formula, symmetry, system, method, remark, result
BaSn3, -, "(0001) film, about 8 Å thick", rVV10, -, average DOS within approximately ±0.2 eV of the Fermi level 0.696 states/eV per atom
RuCuO₄, "P2₁/c, #14", "(001) face, 10.3 Å film", GGA-PBEsol, -, average DOS within approximately ±0.2 eV of the Fermi level 0.595 states/eV per atom
Hf2ZrRhAu2Al3, Amm2, -, r²SCAN+SOC, -, average DOS within approximately ±0.2 eV of the Fermi level 0.447 states/eV per atom
PdNi₆, "R3̄m, #166", "(112̄0) face, 5.0 Å film", r2SCAN meta-GGA, -, average DOS within approximately ±0.2 eV of the Fermi level 0.915 states/eV per atom; spin polarization around the Fermi energy -59.25 %; maximum local spin moment 1.021 μB
ZrPd₂In, -, "(110)-oriented slab, about 7 Å thick", r2SCAN meta-GGA, -, average DOS within approximately ±0.2 eV of the Fermi level 0.706 states/eV per atom
GdScGe, "I4/mmm, #139", "(100) face, 4.2 Å film", GGA-PBEsol, doubtful, average DOS within approximately ±0.2 eV of the Fermi level 2.093 states/eV per atom; spin polarization around the Fermi energy -31.73 %
Au₂Cu, "Pnma, #62", "(100) face, 8.3 Å film", GGA-PBEsol, -, average DOS within approximately ±0.2 eV of the Fermi level 0.344 states/eV per atom
Fe₃Co₂Ni, "P3m1, #156", "(112̄0) face, 7.3 Å film", HSE06 hybrid DFT, "not the ground state; doubtful: the cells may be in different spin or electronic states, so their differences needn't come from the stated change", average DOS within approximately ±0.2 eV of the Fermi level 0.236 states/eV per atom; spin polarization around the Fermi energy 0.72 %
Rh₅CoAl₄, "P4/mmm, #123", "(110) face, 8.3 Å film", GGA-PBEsol, -, average DOS within approximately ±0.2 eV of the Fermi level 0.699 states/eV per atom; spin polarization around the Fermi energy -27.86 %; maximum local spin moment 2.085 μB
TaWAu, P4/nmm, -, GGA-PBEsol, -, average DOS within approximately ±0.2 eV of the Fermi level 0.696 states/eV per atom; shear modulus (VRH average) 73.38 GPa; modulus of elasticity (Hill average) 200.6 GPa; elastic stiffness c11 316.7 GPa; elastic stiffness c12 242.1 GPa; elastic stiffness c13 199.4 GPa
Ru₂AgCu₃, "Amm2, #38", "(010) face, 7.5 Å film", HISS, -, average DOS within approximately ±0.2 eV of the Fermi level 0.268 states/eV per atom
Mg2LaPd, Cmcm, "(110) surface, 11.9 Å film", rev-vdW-DF2, -, average DOS within approximately ±0.2 eV of the Fermi level 0.795 states/eV per atom
Nb2V3Mo2, R-3m, "(10-11) surface, 3.7 Å film", GGA-PBEsol, -, average DOS within approximately ±0.2 eV of the Fermi level 1.337 states/eV per atom
Zr₄TiN₅, "I4/m, #87", "(110) face, 5.0 Å film", r²SCAN+SOC, -, average DOS within approximately ±0.2 eV of the Fermi level 0.431 states/eV per atom
Hf2In5, -, "(100) film, about 10 Å thick, with Mg for the outermost In", GGA-PBEsol, -, average DOS within approximately ±0.2 eV of the Fermi level 0.762 states/eV per atom
La₃Bi₂Te, "Immm, #71", "(100) face, 9.2 Å film", HSE06 hybrid DFT, -, average DOS within approximately ±0.2 eV of the Fermi level 0.479 states/eV per atom